Calculated properties

Within DFT (r2SCAN), Ca4Ag2N [I4_1/amd] is found to have a spectral width of the hyperbolic regime of 0.00 eV and a mean interband ε″ (800–2500 nm) of 12.
Within DFT (r2SCAN), Mg3Pt2Zn2 [C2/m] is found to have a spectral width of the hyperbolic regime of 0.00 eV and a mean interband ε″ (800–2500 nm) of 24.
Within DFT (r2SCAN), La8CuAl2 [C2/m] is found to have a spectral width of the hyperbolic regime of 0.00 eV and a mean interband ε″ (800–2500 nm) of 53.
La2Pd4GeSi3 [P-4m2] was studied in DFT (r2SCAN), where its spectral width of the hyperbolic regime equals 0.00 eV and its mean interband ε″ (800–2500 nm) equals 33.